{"compound": "F2 adsorbed on bare Ni(111)", "system": "coverage 1.20 per nm², reacted: split into 2 × F (on Ni), 1 F-F bond opened", "method": "r²SCAN+rVV10", "nonlocal dispersion contribution to the adsorption energy [eV]": -0.16}